Calculated properties

When B35 FeGe (-3.6% axial strain in the [1$\bar{1}$00] direction) is calculated with PBEsol, the minimum optical phonon frequency ω$_{min}$ at the Γ point (imaginary modes negative) is 127.6 1/cm.
When Sc$_3$Co (P6$_3$/mmc, #194) is calculated with PBEsol, the minimum optical phonon frequency ω$_{min}$ at the Γ point (imaginary modes negative) is -118.2 1/cm.
We ran PET-MAD-S 1.6+D3(BJ) (machine-learned potential) on BiSCl (P3m1, #156) and found that its minimum optical phonon frequency ω$_{min}$ at the Γ point (imaginary modes negative) is 101.0 1/cm, its average lattice thermal conductivity at room temperature is 2.769 W m⁻¹ K⁻¹, its in-plane (⊥ c) lattice thermal conductivity at room temperature is 3.655 W m⁻¹ K⁻¹, its phonon thermal conductivity along the c-axis at room temperature is 0.998 W m⁻¹ K⁻¹ and its average κ$_L$ at room temperature (isotopically pure) is 2.776 W m⁻¹ K⁻¹.
When HgGa$_4$Sb$_4$Te (R3m, #160) (-1% axial strain in the [11$\bar{2}$0] direction) is calculated with r²SCAN, the minimum optical phonon frequency ω$_{min}$ at the Γ point (imaginary modes negative) is 20.32 1/cm.